Calculated properties

When MoW2(001) surface (No. 69) (13.5 Å film) is calculated with PBE, the surface energy γ is 3.21 J/m^2.

We ran PBE on Ga substituting for Al (next to 3 Ag, 6 Al and 3 Cu) in AgCu2Al2 (R3m) (1 in 14) and found that its electronic density of states near the Fermi level (within about 0.4 eV) is 0.319 states/eV per atom.

When Mo3Nb2(110) surface (No. 139) (4.5 Å film) is calculated with r2SCAN, the E_vac − E_F is 4.36 eV.

When CdO3SZn3 (No. 6) is calculated with PBE+U, the hole effective mass (harmonic mean over directions) is 0.461 m0.

We ran LDA on a Zn dopant on a Cu site (Zn_Cu) in Cu4PtY (No. 216) (1 in 16) and found that its electronic density of states near the Fermi level (within about 0.4 eV) is 0.482 states/eV per atom.

When ordered Ba0.8Sr0.2(100) surface (No. 87) (5.4 Å film) is calculated with PBEsol, the theoretical VBM–CBM gap is 0.00 eV.

When a neutral Ge-on-Si antisite defect (Ge_Si) (next to 4 Ge, 1 Mo, 1 Si and 4 W) in Ge2MoSi4W2 (No. 42) (27-atom cell, from the pure elements) is calculated with LDA (remark: doubtful: it includes the strain energy of another functional's geometry), the defect formation energy is 0.63 eV.

We ran PBEsol on CaFH(110) surface (No. 216) (11.5 Å film) and found that its E_vac − E_VBM is 4.84 eV.

We ran PBEsol on CuLiS(101) surface (No. 131) (12.7 Å film) and found that its E_vac − E_VBM is 3.56 eV.

We ran MACE-MPA-0+D3(BJ) (machine-learned potential) on ClMnPZn (No. 160) (remark: not the ground state; without LO-TO splitting) and found that its highest optical phonon frequency at Γ is 352 cm⁻¹.

When a 2D sheet of ordered In0.5Ga0.5S0.5Se0.5 (No. 160) (2 layers) is calculated with HSE06@PBE (remark: doubtful), the E_vac − E_VBM is 6.63 eV.

We ran r2SCAN on the (110) surface of IrO2 (Pa-3) (3.4 Å film) and found that its E_vac − E_F is 5.07 eV.

When a neutral Hg-on-Mg antisite (8-fold site) in Mg5Hg3 (P63/mcm) (32-atom cell, Mg-rich) is calculated with SCAN (remark: doubtful: it includes the strain energy of another functional's geometry), the defect formation energy is 1.70 eV.

When N8Sc7Y (No. 12) is calculated with PBEsol, the lattice parameter along the a axis is 20.95 Å, the b is 3.195 Å, the cell parameter along the c axis is 5.536 Å and the angle β between the conventional lattice vectors a and c is 95.04 deg.

Experiment gives bulk O2Si (phase not stated) a band gap of 9.0 eV (300 K). We ran PBE0@PBE on the (110) face of orthorhombic tridymite (O2Si) (No. 20) (4.4 Å film) and found that its theoretical VBM–CBM gap is 8.11 eV.

When ordered Hf0.5Zr0.5 (No. 187) is calculated with PBEsol, the lattice parameter along the a axis is 3.172 Å, the cell parameter along the c axis is 5.054 Å, the calculated density is 10.17 g/cm³, the ⟨d_NN⟩ is 3.121 Å and the closest atom–atom distance is 3.121 Å.

When AuSn2 (No. 225) is calculated with PBEsol, the electronic density of states near the Fermi level (within about 0.4 eV) is 0.491 states/eV per atom.

When Bi substituting for Hf (next to 3 C and 3 N) in Hf2ZrCN2 (P3m1) (1 in 8) is calculated with MACE-MPA-0 (machine-learned potential), the ΔE_sub is 6.73 eV.

We ran LDA on ordered Cd0.5Zn0.5O(010) surface (No. 8) (6.8 Å film) (remark: doubtful: it includes the strain energy of another functional's geometry) and found that its surface energy γ is 1.15 J/m^2.

We ran PBE on a Bi dopant on a Sn site (Bi_Sn) (site 2 of 2) in AuPdSn8 (No. 5) (1 in 24) and found that its electronic density of states near the Fermi level (within about 0.4 eV) is 0.401 states/eV per atom.

We ran PBE+D3(BJ) on Mg2STe2Zn(11-20) surface (No. 156) (4.3 Å film) (remark: doubtful: it includes the strain energy of another functional's geometry) and found that its surface energy γ is 0.36 J/m^2.

When the neutral S vacancy (V_S) (site 4 of 5) in ordered MoS1.25Se0.75 (No. 156) (36-atom cell, from the pure elements) is calculated with PBE+D3(BJ), the defect formation energy is 3.36 eV.

We ran LDA on the neutral Zr vacancy (V_Zr) in rock-salt NZr (32-atom cell) and found that its electronic density of states near the Fermi level (within about 0.4 eV) is 0.324 states/eV per atom.

We ran SevenNet-0 (machine-learned potential) on the neutral Ti vacancy (V_Ti) in rutile O2Ti (No. 136) (24-atom cell, O-rich) and found that its defect formation energy is 4.81 eV.

When Cs4I12Pb3Sn (No. 229) is calculated with PET-MAD-S 1.6 (machine-learned potential), the atomic volume is 50.4 Å³ per atom.

We ran PET-OMAD-S (machine-learned potential) on Mo2WGeSi5 (Cm) and found that its bulk modulus B_0 is 201 GPa.

When CoFe2Ni (No. 51) is calculated with MACE-MPA-0 (machine-learned potential), the Hill-averaged shear modulus G_H is 51.96 GPa, the aggregate Young's modulus Y (VRH) is 139.7 GPa, the Poisson's ratio (Voigt–Reuss–Hill average) is 0.344, the longitudinal sound speed in the polycrystalline material is 5.139 km s⁻¹, the polycrystalline transverse sound velocity is 2.506 km s⁻¹ and the Debye temperature from elastic constants is 371.3 K.

When a 2D sheet of ordered Sn0.5Ge0.5Se0.75Te0.25 (No. 6) (1 layer) is calculated with rev-vdW-DF2 (remark: doubtful), the E_vac − E_VBM is 4.42 eV.

We ran WC on ordered Hf0.5Zr0.5N(110) surface (No. 123) (11.4 Å film) (remark: doubtful: it includes the strain energy of another functional's geometry) and found that its surface energy γ is 1.68 J/m^2.

We ran LDA on ordered ScIn0.5Ga0.5O3 (No. 146) (remark: doubtful: it includes the strain energy of another functional's geometry) and found that its mixing energy relative to ScInO3 and ScGaO3 in the R3c structure is 7.810 meV/atom.

When a Bi dopant on a Ge site (Bi_Ge) (site 3 of 6) in Ge6Sc5Ta5 (No. 6) (16.7% Bi) is calculated with r²SCAN+SOC, the electronic density of states near the Fermi level (within about 0.4 eV) is 0.623 states/eV per atom.

We ran LDA on CaH4Mg(100) surface (No. 11) (17.3 Å film) and found that its E_vac − E_VBM is 5.40 eV.